Computed values

Rh₂Mg₂Sr (#127), (100)-oriented surface, t_film = 11.6 Å by r²SCAN => mean distance to the nearest neighbour 2.682 Å, distance between the film's outermost nuclei 9.825 Å, shortest distance between two atoms 2.569 Å